First-principles data

r2SCAN+rVV10 run on non-crystalline LaAlO3, reaction Al-O + H2 → Al-H + H-O of one molecule with one Al-O bond, at one 1.71 Å bond picked for a low product, with the attacked Al bonded to 4 O, and the leaving O to 1 Al and 2 La at angles of 128° and 130° to the bond, in the product (remark: a learned potential made the glass; other bonds change too; the molecule splits at another bond first; the attacked bond doesn't fully break) finished: Bader charge on Al at the site of attack = 2.46 e, net Bader charge on the departing O = -1.49 e, net Bader charge on the reacting molecule's attacking H = -0.72 e, atoms-in-molecules (AIM) net charge of the transferred hydrogen = 0.64 e
r2SCAN meta-GGA run on cuprite (Cu2O), V_O–N_O pair, charge -1, Cs but nearly C3v symmetry, local vibrational mode: the 2nd highest of 3 (remark: the structure may be metastable in r2SCAN) finished: fraction of the mode's kinetic energy localized on the defect's N atom = 0.79, higher of the kinetic energy distribution (KED) fractions for the 2 copper atoms 1.80 Å from the defect's nitrogen = 0.10, kinetic energy fraction of the mode localized on the smaller contributor of the 2 Cu neighbors at 1.80 Å from the defect N = 0.04, fractional contribution to the mode kinetic energy from a Cu neighbour 1.81 Å away from the N of the defect = 0.03, tilt of the defect N atom's oscillation direction away from ⟨100⟩ = 24 °
r2SCAN on r2SCAN+rVV10 geometries run on non-crystalline Zr2Al2O7, one Ar atom (remark: not checked against measurements; a learned potential made the glass) finished: ΔE_sol (free gas → lowest-energy site, negative if exothermic, median over 5 cells) = 1.62 eV
r2SCAN with semicore states run on amorphous gallium zinc oxide with an atomic Ga:Zn ratio of 1:5, Zn atom (bonded to 4 O at 1.92 to 2.07 Å) (the higher in coupling of 2 such), defect-free, quenched sample 5 (remark: such values missed their lab check; a learned potential made the glass) finished: QCC C_Q for Zn-67 = 32.8 MHz
r2SCAN on HSE06 geometries run on m-ZrO2, Ta_Zr–N_O pair, charge +1, spin 1/2, on the O site with 3 Zr at a mean 2.09 Å, about C1 symmetry, nucleus: O with 3 Zr at 2.03 to 2.18 Å, 2.81 Å from the atom with the most spin (remark: this charge is never the stable one; in a test radical the isotropic part was over 25% off the all-electron value) finished: ¹⁷O hyperfine coupling (Axx + Ayy + Azz)/3 = -10.8 MHz, axial component of the ¹⁷O hyperfine tensor, (A∥ − A_iso)/2 = -5.55 MHz
HSE06 hybrid DFT run on Ga dangling bond (backed by three N) after Cl addition, near the interface of Si3N4 on the polar faces of Al0.25Ga0.75N, 0.6 Å into the Al0.25Ga0.75N from interface 1, the metal face, (0001), of Al0.25Ga0.75N against Si3N4 (remark: one site in one model; the defect moves or rebonds away from this site; the site was built around H, so may be tight; a lower structure may be missing; the passivant also bonds to other atoms; not checked against measurements) finished: chlorine binding energy referenced to the isolated atom in the n-type limit (Fermi energy at the CBM of Al0.25Ga0.75N, positive if favorable) = 2.17 eV
PBEsol ΔSCF on r2SCAN geometries run on zircon-type ZrSiO4, P_Si–La_Zr pair, charge -2, atom: P with 3 O at 1.56 to 1.58 Å and 1 Si at 2.30 Å, part of the defect (remark: such values missed their lab check, which had only other elements) finished: P 2p BE shift referenced to the phosphorus-on-silicon defect with charge +1 = -2.80 eV
ωB97M-V/SMD//B3LYP-D4 run on fifth intermediate in the aqueous cleavage of the Si-N bond of Si(NH2)F2-N(SiH3)2 (a cluster model of silicon nitride) by H2PO4⁻, 3 further explicit waters, etchant at 1 mol/L, associative path; at this point: adduct finished: WBI of the Si–N bond to the leaving group = 0.43, charge of the central Si in Knizia's intrinsic atomic orbital scheme = 1.86 e, partial charge on the leaving nitrogen from intrinsic atomic orbital analysis = -1.09 e
r2SCAN+rVV10//rev-vdW-DF2 run on deposition of W(s) from WBr5(g) and 5/2 CH3OH(g), releasing 5/2 HCHO(g) and 5 HBr(g) (remark: this method missed its lab check, putting depositions too far uphill) finished: electronic energy change of the reaction, ΔE = 4.32 eV, reaction free energy at 200 °C with each gas at 1 bar = 1.06 eV, reaction free energy at 300 °C with each gas at 1 bar = 0.54 eV, reaction free energy at 400 °C with each gas at 1 bar = 0.01 eV
RPBE-D3//r2SCAN+rVV10 run on SiMe3(NHSiMe3) adsorbed on bare In0.5Ga0.5As(110), coverage 0.51 per nm², intact (remark: the same calculation in r2SCAN+rVV10 missed its lab check; the alloy is an ordered stand-in) finished: E_ads (negative for stable adsorption) = -0.73 eV
rev-vdW-DF2//r2SCAN+rVV10 run on α-AlF3(01-12) at its fivefold site, ligand transfer F* + NbCl5 → Cl* + NbFCl4, which hands Cl to a top Al atom (originally bonded to 5 F), 1.92 nm² cell (remark: not checked against measurements; the ligand ends on another atom) finished: energy of the separated products relative to the most strongly bound state found = 1.83 eV
HSE06 on r2SCAN geometries run on amorphous Ga2O3 (a-Ga2O3), O atom (bonded to 4 Ga; 3.67 Å from the defect) at an O vacancy holding one H (charge -1; as H on metal; the missing O was bonded to 3 Ga; nearest metals Ga at 1.5 Å, Ga at 1.7 Å, Ga at 2.0 Å, Ga at 3.1 Å and Ga at 3.3 Å) (remark: such values missed their lab check; a learned potential made the glass; metals trap two of the electrons) finished: nuclear quadrupole coupling constant C_Q of ¹⁷O = 1.48 MHz
ωB97M-V//ωB97X-D3(BJ) run on the gas-phase dissociative ionization e⁻ + MoF5(hmds) → MoF4(hmds)⁺ + F + 2 e⁻, hmds: bis(trimethylsilyl)amido (remark: not checked against measurements) finished: Eth (thermochemical, 0 K) = 10.85 eV
r2SCAN meta-GGA run on TaB2 (P6/mmm), Nb_Ta defect finished: QTAIM atomic charge q(Nb) = 1.39 e, μ(Nb) = 0 μ_B, relaxation volume = 0.4 Å3, d_min(Nb-B) = 2.43 Å, d_min(Nb-Ta) = 3.09 Å
BEEF-vdW on rev-vdW-DF2 geometries run on uncoated RuAl(110) substrate, ordered monolayer of the amine C18H39N (R-NH2 → RNH2*, R = octadecyl), 3.99 molecules per nm², 1 per cell (remark: this kind of calculation missed its lab check; r2SCAN+rVV10's magnetism here may be an artefact; such changes were mostly too negative) finished: work function change upon coating = -2.57 eV
r2SCAN meta-GGA run on amorphous indium zinc oxide with an atomic In:Zn ratio of 1:5, Zn atom (bonded to 4 O; 3.37 Å from the defect) at an O vacancy (charge +2; the missing O was bonded to 1 In and 2 Zn; nearest metals In at 2.1 Å, Zn at 2.3 Å, Zn at 2.4 Å, Zn at 3.1 Å and Zn at 3.1 Å) (remark: such values missed their lab check; a learned potential made the glass; the sign means little, as η is near 1) finished: QCC C_Q for Zn-67 = -13.3 MHz, EFG tensor asymmetry = 0.92